Simulation summary

ωB97M-V//PBE0-D3(BJ) run on gas-phase reaction V(OEt)4 → VH(OEt)3 + MeCHO (remark: not checked against measurements) finished: enthalpy of activation, ΔH‡, at T = 298 K for one step = 193.4 kJ/mol, single-step Gibbs free energy barrier at 298 K and 1 bar = 196 kJ/mol, single-step Gibbs free energy barrier at 500 K and 1 bar = 196 kJ/mol, single-step Gibbs free energy barrier at 700 K and 1 bar = 196 kJ/mol